the Mo adatom on bcc Mo(211), ideal cut
functional: DFT (PBEsol)
remark: not checked against measurements
E_f (relative to bulk): 1.03 eV

substitutional fluorine impurity (F_O) in an amorphous oxide of In and Ga in the atomic ratio 1:5, O site, pre-defect bonds 1.83/1.85 Å to Ga and 2.13 Å to In, E_F = E_C, vs. ½F₂ and ½O₂
functional: hybrid DFT (HSE06)
remark: a learned potential made the glass; not checked against measurements; one site in one model
energy required to form the defect in charge state +1: 0.34 eV

cyclo-CH₂CH₂CHCHCH adsorbed on Cu(111)
functional: RPBE//rev-vdW-DF2
remark: the same calculation in rev-vdW-DF2 missed its lab check
formation energy ΔE_f with respect to gaseous CH₄ and H₂: 6.83 eV

CCHCHCHCCHC(ads) on Ir(111)
functional: optB88-vdW//rev-vdW-DF2
remark: the same calculation in rev-vdW-DF2 missed its lab check
formation energy ΔE_f with respect to gaseous CH₄ and H₂: 6.83 eV